Calculated properties

HSE06 gives N_O in amorphous Ga-Zn oxide (Ga:Zn = 5:1) (on a threefold-coordinated O site with Ga (1.80, 1.83 Å) and Zn (2.03 Å) neighbors in the pristine host) (remark: a learned potential made the glass; not checked against measurements, and a related check on crystals missed; the RPA puts such levels lower in energy; one site in one model) an E<sub>c</sub> − ε(+/−) of 1.46 eV.
B2GP-PLYP-D3(BJ)//ωB97X-D3(BJ) gives gas-phase SH⁺ formation via e⁻ + Ta(SH)<sub>2</sub> → Ta(SH) + SH⁺ + 2e⁻ (remark: not checked against measurements; a ground state's spin is unsure; spin-contaminated) a thermodynamic threshold energy at 0 K of 14.34 eV.
DD-r2SCAN gives the H-vacancy pair (H<sub>i</sub>–V<sub>Hf</sub>) in orthorhombic HfO<sub>2</sub> (Pca2<sub>1</sub>) (energetically preferred configuration in each charge state) (remark: not checked against measurements) a lowest principal value of the force dipole tensor at defect charge q = -1, Fermi level at the top of the valence band (positive when it dilates the crystal) of -1.9 eV, a middle principal elastic dipole moment at charge -1, Fermi level at VBM (sign convention: positive expands the crystal) of 7.8 eV and a largest principal elastic dipole component, q = -1, Fermi level referenced to and set at the VBM (positive sign for lattice dilation) of 15.3 eV.
HSE06 on r2SCAN+rVV10 geometries predicts that polar orthorhombic (Pca21) ZrO2 with Ge on 9.38% of the cation sites (stress-free, one quasi-random Zr29Ge3O64 cell, uniform polarization reversal with oxygen crossing the cation planes, through Pbcm) (remark: the polar phase is strongly distorted) has a calculated band gap (at the transition state) of 4.99 eV.
transition-state theory on rev-vdW-DF2//r2SCAN+rVV10 gives the reaction [C2H3O2]* + MoCl5 → Cl* + [C2H3O2]MoCl4* at a full inhibitor layer of acetic acid (bound by AcOH + OH* → C2H3O2* + H2O; 5.6 per nm²) on Cu2O(100) with 5.6 bridging OH per nm² (a model of copper's native oxide) (1.43 nm² cell, gas at 10 Pa) (remark: not checked against measurements; from a constrained structure, not a true saddle; its electronic state is in doubt; the product can fall back, so it assumes a further step that takes 1 s; the top may be a constrained point on the way into the layer; with estimated vibrations) a log10(net TOF / s⁻¹) at 250 °C, without competing reactions of -9.0, a log10(net TOF / s⁻¹) at 400 °C, without competing reactions of -9.9 and a log10(net TOF / s⁻¹) at 550 °C, without competing reactions of -10.5.
optB88-vdW//rev-vdW-DF2 gives the reaction Al(CH3)2F* → Al(CH3)F* + CH3* on Mo(111) (remark: this method puts whole depositions too far uphill) an energy change of the surface reaction, each species adsorbed on its own of 0.15 eV.
PBE0-D3(BJ)//ωB97X-D3(BJ) gives the gas-phase dissociative electron attachment e⁻ + ZnH(NEt2) → Zn(NEt2)⁻ + H (remark: not checked against measurements) a thermodynamic threshold energy at 0 K of 2.12 eV.
r2SCAN on r2SCAN+rVV10 geometries gives a surface Ru atom (bonded to H and 9 Ru, and to S of the adsorbate; 0.1 Å above the adsorbate-free surface's top heavy atom; one of 2 alike) beside reacted H2S (split into S (on Ru) and 2 × H (on Ru)) on pristine Ru(0001) (adsorbate coverage of 0.99 per nm²) (remark: other products may be lower) a ground-state q<sub>Bader</sub>(Ru) of 0.14 e and a final-state Bader charge of Ru, including the core-hole charge of -0.18 e.
r2SCAN predicts that an O atom (bonded to 4 Zn; 3.12 Å from the defect) at interstitial H (charge -1; as a hydroxyl; nearest metals Ga at 2.3 Å, Ga at 2.5 Å, Ga at 2.6 Å, Zn at 3.1 Å and Zn at 3.1 Å) in amorphous gallium zinc oxide with an atomic Ga:Zn ratio of 1:2 (remark: not checked against measurements; a learned potential made the glass; metals trap two of the electrons, and in HSE06 such forms are almost never as stable as charge +1; without the cell's charged background, about 0.2 eV higher per unit of positive charge; with the core hole its sign may differ) has an O 1s BE shift (initial state only) vs. mean O BE of the defect-free film of -0.35 eV and a defect-induced initial-state shift in the O 1s binding energy of the same atom of -0.15 eV.
PBE0-D3(BJ)//ωB97X-D3(BJ) gives the gas-phase dissociative ionization e⁻ + WF4Cl2 → WF4Cl⁺ + Cl + 2 e⁻ (remark: not checked against measurements) a thermodynamic threshold energy at 0 K of 11.77 eV.
optB88-vdW//rev-vdW-DF2 predicts that Al(C2H5)3 adsorbed on Al-terminated Al3Ta(110) (remark: the same calculation in rev-vdW-DF2 missed its lab check; some starts fell apart, so it may be short-lived) has an adsorption energy E<sub>ads</sub> (negative = bound) of -1.39 eV and an energy of formation from Al(s), CH<sub>4</sub>(g) and H<sub>2</sub>(g) of 2.81 eV.
r2SCAN predicts that an In atom (bonded to 7 O; 2.61 Å from the defect) at an O vacancy holding two H (charge +2; as one H on metal and a hydroxyl; the missing O was bonded to 1 In and 2 Ga; nearest metals Ga at 1.6 Å, In at 2.1 Å, Ga at 2.7 Å, Ga at 3.0 Å and In at 3.2 Å) in amorphous In-Ga oxide (In:Ga = 1:1) (remark: not checked against measurements; a learned potential made the glass; without the cell's charged background, about 0.2 eV higher per unit of positive charge; with the core hole its sign may differ) has an In 1s BE shift (initial state only) vs. mean In BE of the defect-free film of 0.07 eV and a defect-induced initial-state shift in the In 1s binding energy of the same atom of 0.27 eV.
r2SCAN ΔSCF gives Al on Si's site next to S on O's site in α-quartz SiO2 (P3221) (charge +1, atom: Al with 4 O at 1.68 to 1.96 Å, part of the defect) (remark: such values missed their lab check, which had only other elements) a ΔE<sub>B</sub>(Al 2p) relative to Al_Si (q = -1) of 3.80 eV, an initial-state component of the Al 2p XPS chemical shift, referenced to aluminum substituting for silicon in the -1 charge state of 3.96 eV and a core-hole screening contribution to the Al 2p binding-energy shift with respect to substitutional Al_Si with charge -1 of -0.16 eV.
binary-encounter-Bethe (BEB) theory on Hartree-Fock orbitals with an ωB97M-V threshold gives gaseous ClOF (name: fluorooxochlorine) (remark: not checked against measurements) an electron-impact TICS at 12 eV of 0.0913 Å², an electron-impact TICS at 15 eV of 0.356 Å², an electron-impact TICS at 20 eV of 0.982 Å², an electron-impact TICS at 30 eV of 2.51 Å², an electron-impact TICS at 50 eV of 4.17 Å² and an electron-impact TICS at 70 eV of 4.83 Å².
r2SCAN+rVV10 predicts that NaCl-type MgO with 6 Be substituted for Mg per 16 formula units (lowest-energy configuration found, zero stress, space group P1) (remark: not checked against measurements; the rock-salt cell is probably only metastable; the rock-salt cell is far from its ideal form) has a mean bond distance around Be of 1.665 Å, a shortest Be–ligand distance of 1.569 Å, an ECN of Be of 3.7, a maximum deviation of beryllium from its ideal crystallographic position of 1.04 Å, a mean bond distance around Mg of 1.996 Å and a shortest Mg–ligand distance of 1.901 Å.
PBEsol predicts that zirconium-doped Pca2_1 HfO<sub>2</sub> (75% of cation sites) with the dopants filling neighbouring cation planes perpendicular to the polar c axis successively (mechanically free, Zr<sub>24</sub>Hf<sub>8</sub>O<sub>64</sub> cell, homogeneous polarization reversal along the pathway through the tetragonal polymorph) (remark: the same calculation in r2SCAN+rVV10 missed its lab check; real films switch at far lower fields) has an intrinsic E<sub>c</sub> from the steepest slope of the path (forward) of 12.4 MV/cm and an ideal coercive field from the steepest point of the switching energy profile, backward of 12.4 MV/cm.
r2SCAN gives Si on Ga's site next to Zn on Ga's site in InGaZnO4 (P2/m) (Ga and Zn ordered in rows, charge 0, C1 symmetry, local vibrational mode: the 4th highest of 4) (remark: its lab check passed, but had no case like this) a Δω<sub>harm</sub> (²⁸Si→³⁰Si at defect Si) of -7.7 cm⁻¹.
LDA predicts that Fe-doped monoclinic HfO<sub>2</sub> (P21/c) with Fe on 12.5% of cation sites and charge-compensating vacancies on 3.12% of O sites (fully relaxed Hf<sub>28</sub>Fe<sub>4</sub>O<sub>62</sub> supercell, one special quasi-random structure) (remark: not checked against measurements; the gap is narrow, which makes responses unsure) has a mean high-frequency relative permittivity of 5.30.
rev-vdW-DF2 on r2SCAN+rVV10 geometries predicts that the reaction P-O + HF → P-F + H-O of one molecule with one P-O bond in P2O5-SiO2 glass with an atomic ratio Si:P of 8:1 (model composition Si<sub>32</sub>P<sub>4</sub>O<sub>74</sub>) (attack on the P of an PO4 unit at one 1.58 Å bond chosen for a low saddle point, leaving O shared by 2 P with a bridging angle of 132°) (remark: barely checked against measurements; the glass is a bond-switching model; other bonds change too; probably about 0.2 eV too low, to judge by coupled cluster on molecules; the highest of 3 saddles; the molecule is no longer intact at the start; the H passes by way of another atom; a higher saddle may lie on the way) has an activation barrier ΔE‡ referenced to the molecule's most stable precursor state at the bond of 0.83 eV.
TASK on r2SCAN geometries predicts that antimony-doped SiGe (F-43m) with a dopant concentration of 3.7×10²⁰ atoms/cm³ (1.56% of the silicon replaced) (chemically ordered alloy, periodic neutral impurities, r2SCAN lattice of the undoped host, spin-orbit coupling neglected) (remark: not checked against measurements) has an electron–dopant scattering potential (rms matrix element × cell volume) for states 0.57 Å⁻¹ apart and 0.04 eV from the band edge of 12 eV Å³.
ωB97X-D3(BJ) predicts that gaseous OiPr⁻ (singlet, anion of: isopropoxyl radical) has a zero-point energy of 2.538 eV.
optB88-vdW//rev-vdW-DF2 predicts that HiPr-amd adsorbed on Ni/Si-terminated NiSi(111) (HiPr-amd: N,N'-diisopropylacetamidine) (remark: the same calculation in rev-vdW-DF2 missed its lab check) has an adsorption energy E<sub>ads</sub> (negative = bound) of -2.41 eV and a reaction energy to form it from the gases CH<sub>4</sub>, NH<sub>3</sub> and H<sub>2</sub> of 4.22 eV.
RPBE//rev-vdW-DF2 gives Cl* on Si-terminated NiSi<sub>2</sub>(111) (* = surface-bound atom) (remark: the same calculation in rev-vdW-DF2 missed its lab check on binding energies) an adsorption free energy in the harmonic approximation at 200 °C and 10 Pa of -2.24 eV, an adsorption free energy in the harmonic approximation at 300 °C and 10 Pa of -2.04 eV and an adsorption free energy in the harmonic approximation at 400 °C and 10 Pa of -1.84 eV.
ωB97M-V//ωB97X-D3(BJ) gives gas-phase fragmentation of the InCl<sub>2</sub>(NSi<sub>2</sub>H<sub>6</sub>)⁻ anion to InCl<sub>2</sub>⁻ and neutral NSi<sub>2</sub>H<sub>6</sub> (remark: not checked against measurements) a D(0 K) of 2.20 eV.